Calculated properties

Within DFT-PBEsol, defective anatase TiO₂ (16 f.u. cell, 4 Ti → P, 1 Ti vacancy) (relaxed to zero stress, lowest-energy configuration sampled) (remark: the same calculation in r2SCAN+rVV10 missed its lab check; the rutile cell can't hold a distortion that may lower it; these methods wrongly put other TiO2 phases below rutile) is found to have a relative energy (rutile = 0) of -16.9 meV per formula unit.

an anatase TiO₂ supercell of 16 formula units containing 1 substitutional Zn (Ti site) and 1 interstitial Zn (relaxed to zero stress, lowest-energy configuration sampled) was studied in DFT (LDA) (remark: the same calculation in r2SCAN+rVV10 missed its lab check; the rutile cell can't hold a distortion that may lower it; these methods wrongly put other TiO2 phases below rutile), where its relative energy (rutile = 0) equals -15.1 meV per formula unit.

α-PbO2-type TiO2 with 4 V for Ti and 1 Ti vacancy in 12 formula units (relaxed to zero stress, lowest-energy configuration sampled) was studied in DFT-PBEsol (remark: the same calculation in r2SCAN+rVV10 missed its lab check; these methods wrongly put other TiO2 phases below rutile; the α-PbO2-type cell's phonons weren't tested), where its relative energy (rutile = 0) equals -10.2 meV per formula unit.

Within r²SCAN+rVV10, α-PbO₂-type TiO₂ with 3 P and 1 Li both substituting for Ti per 16 formula units (relaxed to zero stress, lowest-energy configuration sampled) (remark: this method missed its lab check; the rutile cell can't hold a distortion that may lower it; the α-PbO2-type cell is partly reconstructed; these methods wrongly put other TiO2 phases below rutile; the α-PbO2-type cell's phonons weren't tested) is found to have a relative energy (rutile = 0) of -31.1 meV per formula unit.